{"compound": "AlN:Zn,Si (16.7 and 16.7 cat%, respectively), layered hexagonal structure with the layers fixed flat", "system": "in-plane cell vectors of the wurtzite phase's (0001) plane scaled by -2% biaxial strain, one special quasi-random Al₃₂Zn₈Si₈N₄₈ cell", "method": "r2SCAN+rVV10", "mean Bader charge on Al atoms [e]": 2.51, "mean Bader charge on Zn atoms [e]": 1.11, "mean Bader charge on Si atoms [e]": 3.15, "mean Bader charge on N atoms [e]": -2.39}
{"compound": "AlN:Ca,Ti (16.7 and 16.7 cat%, respectively), layered hexagonal structure with the layers fixed flat", "system": "in-plane cell vectors of the wurtzite phase's (0001) plane scaled by -1% biaxial strain, one special quasi-random Al₃₂Ca₈Ti₈N₄₈ cell", "method": "r2SCAN+rVV10", "mean Bader charge on Al atoms [e]": 2.51, "mean Bader charge on Ca atoms [e]": 1.37, "mean Bader charge on Ti atoms [e]": 2.02, "mean Bader charge on N atoms [e]": -2.24}
{"compound": "zinc blende AlN with Be on 12.5% of the cation sites and Zr on 12.5% of the cation sites", "system": "stress-free, one quasi-random Al36Be6Zr6N48 cell", "method": "r2SCAN+rVV10", "mean Bader charge on Al atoms [e]": 2.49, "mean Bader charge on Zr atoms [e]": 2.26, "mean Bader charge on Be atoms [e]": 1.73, "mean Bader charge on N atoms [e]": -2.36}
{"compound": "rock-salt AlN co-doped with 8.33 at.% Zn and 8.33 at.% Sn (cation basis)", "system": "unstressed, disorder represented by a single Al₄₀Zn₄Sn₄N₄₈ quasirandom cell", "method": "r2SCAN+rVV10", "mean Bader charge on Al atoms [e]": 2.54, "mean Bader charge on Sn atoms [e]": 2.29, "mean Bader charge on Zn atoms [e]": 1.21, "mean Bader charge on N atoms [e]": -2.41}